DFT results

| compound | space group | case | theory | remark | result |
|---|---|---|---|---|---|
| Sc6AlN7 | Immm | - | PET-OMAD-S (machine-learned potential) | - | enthalpy of formation -1.95 eV/atom |
| PdIrMg4Ge2 | P-6m2 | - | r²SCAN | doubtful | phonon contribution to the c-axis resistivity at 300 K 395.0 uOhm cm |
| Ga2Cu2ZrSc | P-6m2 | - | r²SCAN | - | resistivity ρ at 300 K 89.2 uOhm cm |
| Mo2W2SiGe7 | I4mm | - | PBEsol | - | aggregate compressional wave velocity VP 6.161 km s⁻¹; speed of sound (shear waves, polycrystal) 3.827 km s⁻¹; θD from the mean sound velocity 513.0 K |
| PdSr2 | I4/mmm | - | LDA | - | cell volume per atom 31.5 Å³/atom |
| Rb2Sb2STe3 | P1 | - | r²SCAN | - | cell length a 6.645 angstrom; unit-cell parameter b 7.072 angstrom; lattice parameter c 7.619 angstrom; crystal density 4.164 g cm⁻³; mean nearest-neighbour (NN) spacing 2.838 angstrom; mean Rb–neighbor distance (2 nearest neighbors) 3.413 angstrom |
| Fe5Hf | F-43m | at 5 GPa | r2SCAN+rVV10 | - | DOS within ~0.2 eV of EF 0.370 states/eV per atom; spin polarization near the Fermi level -31.44 %; maximum local spin moment 3.018 μ_B |
| Pb2MgSe3 | P-3m1 | -2.4% (0001) biaxial strain | B3LYP | - | computed VBM–CBM gap 0.97 eV |
| TaZrZn | Cmme | - | HSE12 | - | computed VBM–CBM gap 0.00 eV |
| RuAsP | Pmn2_1 | +2% (001) biaxial strain | PBEsol | - | computed minimum direct band gap 0.836 eV |
| WMnB4 | Immm | - | r2SCAN+rVV10 | - | computed VBM–CBM gap 0.00 eV |
| Al2NiRu2Ti | Cmmm | - | PBEsol | - | incompressibility 210 GPa |
| Sn2AlAg3Sr6 | C2 | - | SevenNet-0 (machine-learned potential) | without LO-TO splitting | top zone-centre optical mode 211 cm⁻¹ |
| Pd4Ni | I4/mmm | +1% uniaxial strain along [110] | MEAM (force field) | - | cell volume per atom 14.1 Å³/atom |
| Gd4O4SeS | C2/m | - | mBEEF | - | magnetization M 2.80 μB per atom |
| Au3La3SbP2H3 | R3 | - | PBEsol | - | lowest zone-center optical phonon frequency (negative if imaginary) 54.94 cm⁻¹ |